Computed values

Nb2O5 (amorphous), reaction Nb-O + HBr → Nb-Br + H-O of one molecule with one Nb-O bond, at one 2.15 Å bond picked for a low product, with the attacked Nb bonded to 6 O, and the leaving O to 3 Nb at angles of 100° and 103° to the bond, in the product; r2SCAN+rVV10 (remark: a learned potential made the glass; other bonds change too; the molecule splits at another bond first; the attacked bond doesn't fully break); distance from the attacked Nb to the leaving O 2.15 Å; distance from the attacked Nb to the molecule's Br 2.46 Å; distance from the molecule's Br to the transferred H 3.06 Å; distance from the leaving O to the transferred H 1.00 Å